Computed values

orthorhombic Pca2_1 ZrO2 with La and Ga on 3.12% and 3.12% of the cation sites and compensating V_O on 1.56% of the O sites, no applied stress, one SQS realization with cell contents Zr30LaGaO63; DFT (LDA) (remark: not checked against measurements); theoretical E_gap (counting any defect levels) 3.45 eV
tetragonal (P42/nmc) ZrO2 with Sr on 3.12% of the cation sites and compensating vacancies on 1.56% of the O sites, clamped to the polar phase's (001) plane at -3% biaxial strain, in its own lowest orientation, one quasi-random Zr31SrO63 cell; HSE06 on r²SCAN+rVV10 geometries (remark: not checked against measurements); theoretical E_gap (counting any defect levels) 5.43 eV
gadolinium-doped Hf0.5Zr0.5O2 in the polar Pca2_1 phase, Gd on 12.5% of cation sites with compensating V_O on 3.12% of O sites, no applied stress, one SQS realization with cell contents Hf14Zr14Gd4O62; DFT-HSE06 (remark: not checked against measurements; 4f levels left out); theoretical E_gap (counting any defect levels) 5.32 eV
(21-30) 180° domain wall in wurtzite BN, IDB*-type boundary kinked every 2½ cells, advancing by displacement of its kinks; r²SCAN+rVV10 (remark: not checked against measurements; small changes of the gap are unreliable); theoretical E_gap (of a single domain, on the supercell's k-mesh) 5.74 eV; theoretical E_gap (with the walls, on the supercell's k-mesh) 5.78 eV; ΔE_VBM relative to a single domain -0.01 eV; ΔE_CBM (vs. single domain) 0.02 eV